In2Ga2NAs3 (P3m1) by SCAN → density of electronic states g(E) within roughly 0.2 eV on either side of the Fermi level 0.127 states/eV per atom
Al$_5$Zn$_3$Sr$_2$ (P-4m2, tetragonal), +3% biaxial strain parallel to (110) by r2SCAN-L → density of electronic states g(E) within roughly 0.2 eV on either side of the Fermi level 0.374 states/eV per atom, ΔE vs. the undeformed cell 11.38 meV/atom, mean in-plane stress (negative in compression) 3.126 GPa
Pb2Cr3As2O2 (I-4m2), -3% biaxial strain in the (001) plane by r2SCAN (remark: doubtful: it relaxed to a cell whose proportions differ from the given one's by over 8%) → density of electronic states g(E) within roughly 0.2 eV on either side of the Fermi level 0.415 states/eV per atom, spin polarization near E$_F$ 42.73 %, largest atomic spin magnetic moment 3.398 μ_B, ΔE vs. the undeformed cell 13.20 meV/atom, mean in-plane stress (negative in compression) -3.964 GPa
Ta5Ru (C2/m), -1.5% biaxial strain in the (001) plane, other dimensions held by PBEsol → density of electronic states g(E) within roughly 0.2 eV on either side of the Fermi level 0.653 states/eV per atom, ΔE vs. the undeformed cell 13.00 meV/atom, mean in-plane stress (negative in compression) -8.463 GPa
Pd$_5$Ir (C2/m, monoclinic) by r2SCAN-L → density of electronic states g(E) within roughly 0.2 eV on either side of the Fermi level 1.687 states/eV per atom
Cu$_4$YCd (F-43m, cubic) by HSE06 → density of electronic states g(E) within roughly 0.2 eV on either side of the Fermi level 0.333 states/eV per atom
GaMn$_2$Ti (Fm-3m, cubic), at the lattice parameters of TiRu$_2$Ga by LDA (VWN) (remark: doubtful) → density of electronic states g(E) within roughly 0.2 eV on either side of the Fermi level 0.690 states/eV per atom, average Fermi velocity 1.700 10⁵ m/s, spin polarization near E$_F$ -76.26 %, largest atomic spin magnetic moment 1.840 μ_B
Pd$_3$PtMg$_2$ (Cmmm, orthorhombic), (001)-plane biaxial strain: +2.25%, cell clamped out of plane by PBEsol → density of electronic states g(E) within roughly 0.2 eV on either side of the Fermi level 0.465 states/eV per atom, ΔE vs. the undeformed cell 13.47 meV/atom, mean in-plane stress (negative in compression) 5.995 GPa
cadmium tin arsenide (Cm, monoclinic), at the lattice parameters of HgSnAs$_2$ by MS-B86bl → density of electronic states g(E) within roughly 0.2 eV on either side of the Fermi level 0.163 states/eV per atom, average Fermi velocity 3.495 10⁵ m/s
GaHf$_4$GeC$_2$ (P-6m2, hexagonal) by HSE06 → density of electronic states g(E) within roughly 0.2 eV on either side of the Fermi level 0.272 states/eV per atom
ZrTi2W (P4/mmm) by LDA → density of electronic states g(E) within roughly 0.2 eV on either side of the Fermi level 1.588 states/eV per atom, average Fermi velocity 2.952 10⁵ m/s
Al$_3$CuNi$_4$ (Pmmm, orthorhombic) by SG4 → density of electronic states g(E) within roughly 0.2 eV on either side of the Fermi level 0.582 states/eV per atom